First-principles data

HISS predicts that a (010)-oriented Tl2HgSe2 surface (No. 55) (t_film = 11.4 Å) has a calculated minimum direct band gap of 2.025 eV. HSE06 hybrid DFT predicts that a (110)-oriented Cd2OS surface (No. 122) (t_film = 3.9 Å) has a calculated minimum direct band gap of 2.939 eV.